We ran r²SCAN+rVV10 on Ba5SnCl5 [C2/m] and found that its optical absorption per unit volume of a small spherical particle in water between 400 and 700 nm is 18 μm²/μm³ and its optical absorption per unit volume of a small spherical particle in water between 700 and 1350 nm is 10 μm²/μm³.

When Ti2RhPt5 [Pbam] is calculated with DFT (r2SCAN), the optical absorption per unit volume of a small spherical particle in water between 400 and 700 nm is 5.9 μm²/μm³ and the optical absorption per unit volume of a small spherical particle in water between 700 and 1350 nm is 2.6 μm²/μm³.

When BaMgPd2 [Pmmn] is calculated with DFT (r2SCAN), the optical absorption per unit volume of a small spherical particle in water between 400 and 700 nm is 26 μm²/μm³ and the optical absorption per unit volume of a small spherical particle in water between 700 and 1350 nm is 6.6 μm²/μm³.

When Y3ZrN4 [Cmmm] is calculated with DFT (r2SCAN), the optical absorption per unit volume of a small spherical particle in water between 400 and 700 nm is 4.8 μm²/μm³ and the optical absorption per unit volume of a small spherical particle in water between 700 and 1350 nm is 33 μm²/μm³.

We ran DFT (r2SCAN) on TaPtGe [Pnma] and found that its optical absorption per unit volume of a small spherical particle in water between 400 and 700 nm is 12 μm²/μm³ and its optical absorption per unit volume of a small spherical particle in water between 700 and 1350 nm is 4.9 μm²/μm³.

When ScSnO2 [R-3m] is calculated with DFT (r2SCAN), the optical absorption per unit volume of a small spherical particle in water between 400 and 700 nm is 53 μm²/μm³ and the optical absorption per unit volume of a small spherical particle in water between 700 and 1350 nm is 0.81 μm²/μm³.

We ran DFT (r2SCAN) on Li15Au4 [I-43d] and found that its optical absorption per unit volume of a small spherical particle in water between 400 and 700 nm is 25 μm²/μm³ and its optical absorption per unit volume of a small spherical particle in water between 700 and 1350 nm is 3.2 μm²/μm³.

When CaRu6As4 [P-6m2] is calculated with DFT (r2SCAN), the optical absorption per unit volume of a small spherical particle in water between 400 and 700 nm is 13 μm²/μm³ and the optical absorption per unit volume of a small spherical particle in water between 700 and 1350 nm is 5.1 μm²/μm³.

When CaPd9Sn2 [P4/mmm] is calculated with DFT (r2SCAN), the optical absorption per unit volume of a small spherical particle in water between 400 and 700 nm is 16 μm²/μm³ and the optical absorption per unit volume of a small spherical particle in water between 700 and 1350 nm is 3.4 μm²/μm³.

When ZrSiAs [P4/nmm] is calculated with DFT (r2SCAN), the optical absorption per unit volume of a small spherical particle in water between 400 and 700 nm is 9.7 μm²/μm³ and the optical absorption per unit volume of a small spherical particle in water between 700 and 1350 nm is 7.1 μm²/μm³.

When Ta2VC2 [R-3m] is calculated with DFT (r2SCAN), the optical absorption per unit volume of a small spherical particle in water between 400 and 700 nm is 11 μm²/μm³ and the optical absorption per unit volume of a small spherical particle in water between 700 and 1350 nm is 5.6 μm²/μm³.

When V2Mn3Si [Cmmm] is calculated with DFT (r2SCAN), the optical absorption per unit volume of a small spherical particle in water between 400 and 700 nm is 10 μm²/μm³ and the optical absorption per unit volume of a small spherical particle in water between 700 and 1350 nm is 4.4 μm²/μm³.

We ran DFT (r2SCAN) on BaMg2RhGa [P4/mmm] and found that its optical absorption per unit volume of a small spherical particle in water between 400 and 700 nm is 13 μm²/μm³ and its optical absorption per unit volume of a small spherical particle in water between 700 and 1350 nm is 7.3 μm²/μm³.

We ran DFT (r2SCAN) on MoRu2 [C2/m] and found that its optical absorption per unit volume of a small spherical particle in water between 400 and 700 nm is 6.9 μm²/μm³ and its optical absorption per unit volume of a small spherical particle in water between 700 and 1350 nm is 2.7 μm²/μm³.

We ran DFT (r2SCAN) on L10 AgAu and found that its optical absorption per unit volume of a small spherical particle in water between 400 and 700 nm is 36 μm²/μm³ and its optical absorption per unit volume of a small spherical particle in water between 700 and 1350 nm is 0.95 μm²/μm³.

When C14 MoBe2 [P63/mmc] is calculated with DFT (r2SCAN), the optical absorption per unit volume of a small spherical particle in water between 400 and 700 nm is 11 μm²/μm³ and the optical absorption per unit volume of a small spherical particle in water between 700 and 1350 nm is 3.3 μm²/μm³.

We ran DFT (r2SCAN) on Tc6PdPt [P-6m2] and found that its optical absorption per unit volume of a small spherical particle in water between 400 and 700 nm is 5.4 μm²/μm³ and its optical absorption per unit volume of a small spherical particle in water between 700 and 1350 nm is 2.6 μm²/μm³.

We ran DFT (r2SCAN) on SrAg3Au2 [P6/mmm] and found that its optical absorption per unit volume of a small spherical particle in water between 400 and 700 nm is 42 μm²/μm³ and its optical absorption per unit volume of a small spherical particle in water between 700 and 1350 nm is 5.8 μm²/μm³.

We ran DFT (r2SCAN) on NiRh2Zn8 [Immm] and found that its optical absorption per unit volume of a small spherical particle in water between 400 and 700 nm is 20 μm²/μm³ and its optical absorption per unit volume of a small spherical particle in water between 700 and 1350 nm is 5.3 μm²/μm³.

We ran DFT (r2SCAN) on ordered Ag3In0.5Al0.5 [P4/mmm] and found that its optical absorption per unit volume of a small spherical particle in water between 400 and 700 nm is 22 μm²/μm³ and its optical absorption per unit volume of a small spherical particle in water between 700 and 1350 nm is 2.2 μm²/μm³.

We ran DFT (r2SCAN) on BaRhZnIn [R3m] and found that its optical absorption per unit volume of a small spherical particle in water between 400 and 700 nm is 25 μm²/μm³ and its optical absorption per unit volume of a small spherical particle in water between 700 and 1350 nm is 5.0 μm²/μm³.

When Sr3Pt4Al4 [Cmcm] is calculated with DFT (r2SCAN), the optical absorption per unit volume of a small spherical particle in water between 400 and 700 nm is 26 μm²/μm³ and the optical absorption per unit volume of a small spherical particle in water between 700 and 1350 nm is 5.6 μm²/μm³.

We ran DFT (r2SCAN) on BaPt2ZnIn [I-4m2] and found that its optical absorption per unit volume of a small spherical particle in water between 400 and 700 nm is 20 μm²/μm³ and its optical absorption per unit volume of a small spherical particle in water between 700 and 1350 nm is 7.2 μm²/μm³.

We ran DFT (r2SCAN) on La3Pd2Pt [Cmmm] and found that its optical absorption per unit volume of a small spherical particle in water between 400 and 700 nm is 18 μm²/μm³ and its optical absorption per unit volume of a small spherical particle in water between 700 and 1350 nm is 9.9 μm²/μm³.

When Ca3NiPd [P21/m] is calculated with DFT (r2SCAN), the optical absorption per unit volume of a small spherical particle in water between 400 and 700 nm is 31 μm²/μm³ and the optical absorption per unit volume of a small spherical particle in water between 700 and 1350 nm is 5.9 μm²/μm³.

When La5Ag [P4/mmm] is calculated with DFT (r2SCAN), the optical absorption per unit volume of a small spherical particle in water between 400 and 700 nm is 17 μm²/μm³ and the optical absorption per unit volume of a small spherical particle in water between 700 and 1350 nm is 4.3 μm²/μm³.

We ran DFT (r2SCAN) on Sr4MgAg3 [Pmm2] and found that its optical absorption per unit volume of a small spherical particle in water between 400 and 700 nm is 51 μm²/μm³ and its optical absorption per unit volume of a small spherical particle in water between 700 and 1350 nm is 5.8 μm²/μm³.

When Sr2NiSb2 [C2/m] is calculated with r²SCAN+rVV10, the optical absorption per unit volume of a small spherical particle in water between 400 and 700 nm is 19 μm²/μm³ and the optical absorption per unit volume of a small spherical particle in water between 700 and 1350 nm is 6.4 μm²/μm³.

We ran DFT (r2SCAN) on LaCuZn [Pnma] and found that its optical absorption per unit volume of a small spherical particle in water between 400 and 700 nm is 23 μm²/μm³ and its optical absorption per unit volume of a small spherical particle in water between 700 and 1350 nm is 4.6 μm²/μm³.

When Y2RhPt [Amm2] is calculated with DFT (r2SCAN), the optical absorption per unit volume of a small spherical particle in water between 400 and 700 nm is 15 μm²/μm³ and the optical absorption per unit volume of a small spherical particle in water between 700 and 1350 nm is 5.0 μm²/μm³.

We ran DFT (r2SCAN) on IrSn [P6/mmm] and found that its optical absorption per unit volume of a small spherical particle in water between 400 and 700 nm is 16 μm²/μm³ and its optical absorption per unit volume of a small spherical particle in water between 700 and 1350 nm is 2.5 μm²/μm³.

When Y6InAl2 [Immm] is calculated with DFT (r2SCAN), the optical absorption per unit volume of a small spherical particle in water between 400 and 700 nm is 23 μm²/μm³ and the optical absorption per unit volume of a small spherical particle in water between 700 and 1350 nm is 5.6 μm²/μm³.